Calculated properties

At the r2SCAN level, caesium hexafluorosilicate (Fm-3m) shows an energy gain upon hole self-trapping of 1.73 eV and an energy of the self-trapped hole level above the valence band maximum of 5.96 eV.
According to r2SCAN+rVV10, GaInBaO₄ (Pnma) has a crystallographic density Dx of 7.09 g/cm3, an energy above the convex hull of competing phases of 126 meV atom⁻¹ and a cohesive energy of 5.01 eV/atom.